Simulation summary

Task: estimate the r2SCAN+rVV10 with HSE06 band edges result for GaO$_{2}$H (100) deposited on KCl (100).
Answer: VBM of GaO$_{2}$H relative to KCl -1.07 eV and CBM of GaO$_{2}$H relative to KCl -2.14 eV

Q: What does r2SCAN give for CaLa$_{5}$Se$_{8}$ (calcium lanthanum selenide) [I$\bar{4}$]?
A: The bulk modulus is 62 GPa.

Q: What does r2SCAN give for the V-Pd compound VPd$_{2}$ [Immm]?
A: The formation energy from the elements is -0.32 eV per atom.

Task: estimate the r2SCAN+rVV10 result for Hf$_{2}$Si (101) on a RbSmS$_{2}$ (10$\bar{1}$1) substrate, fit 2 (remark: this method failed a lab check: work of separation).
Answer: separation work 0.832 J m⁻²